First-principles data

FH2KMg (space group P4/mmm, tetragonal) was studied in HSE, where its calculated direct band gap equals 4.92 eV. GaSe14Sm6Tl7 (space group R-3, rhombohedral) was studied in r2SCAN+rVV10, where its E_f equals -1.4 eV atom⁻¹. Within HSE, Cs3Sb2I9 (space group P-3m1) is found to have a calculated Eg of 1.8 eV. In experiments on it, the band gap is 2.05 eV (layered perovskite). Ge in the Si(001) surface at a strain of +1% and I chemical potential Δμ = −0.3 eV was studied in LDA, where its E_surf equals 0.455 J m⁻², its average surface stress σs equals -0.0841 N/m, its chemical-potential margin to the nearest phase boundary equals 0.87 eV and its E_segr equals -0.0331 eV.